DFT results

crystal & symmetry & system & method & remark & result \\
\hline
diamond cubic Si & - & Sb(Si)-S(Si) pair, global-minimum configuration found for each charge state & DFT-r2SCAN & - & Ω_rel at q = 0 9.9 Å^3; slope of the defect formation energy versus biaxial strain in the (001) plane (tensile positive) for charge state 0 -76 meV/%; dE_f/dε for uniaxial stress ∥ [110] (ε > 0 in tension, q = 0, min. over orientations) -69 meV/%; strain derivative of the defect formation energy for uniaxial stress along [110] (tensile strain positive), charge state 0, maximum over defect orientations -2 meV/% \\
amorphous SiO2 with 1.4 free OH per nm² & - & reaction Si(OiPr)4* + 4 H* (on O) → Si vacancy holding 4 H + Si(OiPr)4(g) at a top Si atom (originally bonded to 4 O), 1.45 nm² cell & ωB97M-V//r2SCAN+rVV10 & not checked against measurements; a state may be metastable; another Si also takes a fifth neighbour, which the equation doesn't show; one patch of a glass that a learned potential made; the site is in a strained three-membered ring; the surface is metastable, as it has a lower form & energy cost of releasing the etch product from the surface into the gas phase 1.34 eV \\
cubic GaP & - & Hf(Ga), charge -1, spin 1, about C3v symmetry, nucleus: Ga with 4 P at 2.34 to 2.37 Å, 3.88 Å from the atom with the most spin, mean of 3 alike & r2SCAN on HSE06 geometries & - & site spin magnetisation (Voronoi-cell integration) 0.022 electrons \\
the gas-phase dissociative electron attachment e⁻ + MnCp(CO)2(NH3) → MnCp(CO)2⁻ + NH3 & - & - & PBE0-D3(BJ)//ωB97X-D3(BJ) & not checked against measurements; the double hybrid and the other functionals disagree & Eth (thermochemical, 0 K) -0.40 eV \\
Co-Al compound CoAl & #221 & under (112)[-1-11] shear, all other stress components relaxed & RPBE & - & shear force per unit deformed area at 21% shear strain 9.59 GPa; shear force per unit deformed area at 24.5% shear strain 10.0 GPa; shear force per unit deformed area at 28% shear strain 10.5 GPa; shear force per unit deformed area at 31.5% shear strain 11.0 GPa; shear force per unit deformed area at 35% shear strain 11.1 GPa; shear force per unit deformed area at 38.5% shear strain 11.1 GPa \\
cubic Y₂O₃ & - & Oᵢ-Oᵢ pair, charge 0, C1 symmetry, local vibrational mode: the highest of 2, mainly a stretch of O-O & RPBE at r2SCAN's lattice & its lab check passed, but had no case like this & harmonic wavenumber 899 cm-1 \\
a stack of α-In2Se3-type Ga2Se3 (fourfold side up), α-In2Se3-type Ga2Se3 (fourfold side down) and α-In2Se3-type Ga2Se3 (fourfold side down) (bottom to top) in AcBbA BcCaB CaAbC stacking & - & sites lettered from the bottom, anions in capitals & rev-vdW-DF2 & not checked against measurements; rough, as the gap is nearly or fully closed; sensitive to the choice of valence shells & interlayer binding energy Eb per interface 16.61 meV Å⁻² \\
Si:Zn (Fd-3m, 3.12 at.% substitutional, N_Zn = 1.5×10²¹ cm⁻³) & - & neutral dopants arranged periodically, fixed undoped r2SCAN cell, without spin-orbit interaction & DFT-r2SCAN & not checked against measurements & calculated undoped host band gap 0.779 eV \\